Calculated properties

Formula	Case	Method	Remark	Quadrupole coupling C_Q of ¹⁷O [MHz]
a-InGaZnO4 at a low density of 5.24 g/cm³	O atom (bonded to 3 In and 1 Zn at 2.04 to 2.30 Å), defect-free quenched configuration #2	HSE06 on r2SCAN geometries	such values missed their lab check; a learned potential made the glass	4.02